Calculated properties

GaB₅P₆ (#157) was studied in r2SCAN meta-GGA (remark: doubtful), where its static dielectric constant equals 9.
Ga₄InPAs₄ (#160) (+1.5% (0001) biaxial strain, out-of-plane dimension fixed) was studied in DFT (PBEsol) (remark: without LO-TO splitting), where its highest Γ-point phonon frequency equals 344 cm⁻¹.
Cu₃CdY₂ (#99) was studied in DFT (PBEsol), where its heat of formation equals -0.2 eV per atom.
RuCo₂Si₂ (#139) (under biaxial strain of +1% in the (001) plane) was studied in PBEsol+DMFT, where its long-time d-shell moment in the paramagnet (maximum over sites) equals 0.379 μB, its largest instantaneous d-electron local moment equals 1.542 μB and its effective mass enhancement equals 1.449.
Within r2SCAN meta-GGA, Zn₄Ti₃Hf (#139) is found to have a ρ_calc of 7.621 g/cm³, a mean nearest-neighbor separation of 2.780 angstrom, a unit-cell edge length a of 5.852 angstrom, a unit-cell edge length c of 7.426 angstrom, an average distance from Ti to its 12 nearest neighbors of 2.829 angstrom and an average distance from Hf to its 12 nearest neighbors of 2.829 angstrom.
PtAl (#51) was studied in MACE-MPA-0 (machine-learned potential), where its cell volume per atom equals 15 Å^3/atom.
Nb₄CN (#164) was studied in DFT (PBEsol), where its lowest optical phonon frequency at Γ (imaginary shown as negative) equals 80.26 cm⁻¹, its phonon contribution to the basal-plane electrical resistivity at 300 K equals 22.80 μΩ cm, its phonon-limited resistivity along the c axis at 300 K equals 19.71 μΩ cm, its EPC constant λ equals 0.444 and its electronic mean free path at T = 300 K equals 6.180 nm.
NbTi2MoB4 (Amm2) was studied in r²SCAN+D3(BJ), where its DOS near E_F (about ±0.2 eV) equals 0.296 states/eV per atom.
Within DFT (PBEsol), RbCsH₂Br₄ (#97) is found to have an incompressibility of 11 GPa.
Within DFT (PBEsol), AlRhPdTa (#139) is found to have a cell volume per atom of 14 Å^3/atom.
Sr2TiGaN (P4/mmm) was studied in DFT-LDA, where its cell volume per atom equals 22 Å^3/atom.
Within PBEsol+DMFT, L12 Pt₃Fe (#221) (-1.5% uniaxial deformation along [110]) (remark: not the ground state) is found to have a long-time d-shell moment in the paramagnet (maximum over sites) of 2.896 μB and a largest instantaneous d-electron local moment of 3.037 μB.